Computed values

YScGa (Pnma) / PET-MAD-S 1.6 (machine-learned potential) / formation energy: -0.6 eV per atom
BaHg2 (Imma) / r2SCAN / lattice constant a: 5.187 Å / lattice constant b: 8.123 Å / lattice constant c: 8.968 Å